First-principles data

- SrIr4In6 (I-42m): PET-OMat-S (machine-learned potential) volume 22.8 Å³/atom